Calculated properties

Crystal	Case	Method	Remark	Result
gaseous WF2Cl2⁻	anion of: dichlorodifluorotungsten	ωB97M-V//ωB97X-D3(BJ)	-	spin multiplicity of the ground state 2
Ru(0001) (one adatom)	added Ru atom (originally bonded to 3 Ru) carrying 1 HCOO, in-plane supercell area: 1.57 nm2	r²SCAN+rVV10	its electronic state is in doubt	net Bader charge on the Ru atom 0.25 e; summed ligand Bader charge -0.64 e; displacement of the Ru atom toward the vacuum -0.09 angstrom; shortest ruthenium–surface bond length 2.33 angstrom; number of bonds still linking the Ru atom to the surface 3
monoclinic (P21/c) Hf0.5Zr0.5O2 with B on 6.25% of the cation sites and compensating vacancies on 1.56% of the O sites	stress-free, one quasi-random Hf15Zr15B2O63 cell	r²SCAN+rVV10	not checked against measurements	Hill bulk modulus, B_H 205 GPa; modulus of rigidity (Hill average) 90 GPa
the gas-phase reaction BMe2(OH) → BMe2 + OH	-	a collision-limit estimate on PBE0-D3(BJ)	not checked against measurements	maximum possible log10 k∞ at 200 °C, k∞ in s⁻¹ -48.1; maximum possible log10 k∞ at 300 °C, k∞ in s⁻¹ -36.4; maximum possible log10 k∞ at 400 °C, k∞ in s⁻¹ -28.2